- cubic Tc<sub>2</sub>WZr in Fm-3m, cubic: r²SCAN average energy of a set of vacancies 2.37 eV
- ZrTiPd in P4/nmm, (110) surface: r2SCAN+rVV10 surface energy per unit area 2.12 J/m2
- Ca3Nb2O8 in I41/a: HSE calculated energy band gap 5.29 eV
- hexagonal Sn<sub>3</sub>NiZr<sub>5</sub> in P6<sub>3</sub>/mcm, hexagonal: GGA-PBEsol formation enthalpy -0.63 eV/atom
- trigonal Ag<sub>2</sub>Pt(10-10) surface in P-3m1, trigonal: r²SCAN vacuum work function 4.49 eV
- Ag2HfTeO6 in R3: r²SCAN mean atomic volume 13.9 Å³/atom
- tetragonal CaSr<sub>4</sub>O<sub>5</sub>(0 0 1) surface in I4/m, tetragonal: r²SCAN ionisation energy 3.80 eV
- monoclinic CdBiS<sub>2</sub>Br in C2/m, monoclinic: r2SCAN+rVV10 magnetization M 0.00 Bohr magnetons per atom